DFT results

[DFT-r2SCAN] trigonal RhAgCs2Cl6 (P-3m1), (10-10) plane strained biaxially by +2%: unit cell dimension c = 6.678 Å, density = 3.753 g/cm³, mean nearest-neighbour distance = 2.656 Å, shortest bond length from Cs to its first coordination sphere = 3.599 Å, d_max from Cs to its first coordination shell = 3.682 Å, out-of-plane strain normal to (10-10) = -0.696 %
[BLYP] monoclinic SnPb2MgSe2S2 (P2/m) (remark: doubtful: the cell and its end members may not have kept one structure): mixing energy relative to MgPb2SnS4 and MgPb2SnSe4 in the P2/m structure = 17.84 meV atom⁻¹
[DFT-r2SCAN] rhombohedral AuCo3Ca2 (R-3m), (10-10) plane strained biaxially by +1%: volume per atom = 17 Å³ per atom
[DFT-HSE06] Ba2Zn2SiAl (P-6m2), on the lattice of Ba2Zn2SiSn: calculated bandgap energy = 0.0 eV